Computed values

gaseous Hf(NH2)3 (name: triamidohafnium) was studied in binary-encounter-Bethe (BEB) theory on Hartree-Fock orbitals with an ωB97M-V threshold (remark: not checked against measurements; Hartree-Fock's electronic state may differ from DFT's), where its total electron-impact ionization cross section at the peak equals 12.8 Å² and its energy of the electron-impact ionisation cross-section maximum equals 72 eV.